Calculated properties

compound; symmetry; case; theory; remark; result
tetragonal Zn₃TeSe₂; I-4m2, No. 119; light: lamp, lifetime: 1, gap: HSE06, bands: semilocal, shift: -0.15; a photovoltaic cell's simulation (drift-diffusion from r2SCAN+rVV10 and HSE06, with an input set by hand); with an input set by hand; "PCE under the lamp 30.6 %; Voc (lamp illumination) 0.89 V; short-circuit responsivity under the lamp spectrum 434 mA/W; PV cell fill factor in lamplight 79 %"
trigonal WAsO₄; P3, No. 143; -; r2SCAN+rVV10; -; "mass per unit volume 5.98 g/cm³; energy above the lowest-energy combination of other phases 73 meV atom⁻¹; cohesive energy of the solid 5.65 eV per atom; DOS at E_F 0.05 per eV per atom"
MgIn2S4; Fd-3m; -; r2SCAN; -; bulk modulus K 73 GPa
trigonal YAu₃P₂ (yttrium gold phosphide); P-3m1, No. 164; -; r2SCAN+rVV10; -; "mass per unit volume 10.94 g/cm³; energy above the lowest-energy combination of other phases 213 meV atom⁻¹; cohesive energy of the solid 4.27 eV per atom; DOS at E_F 0.36 per eV per atom"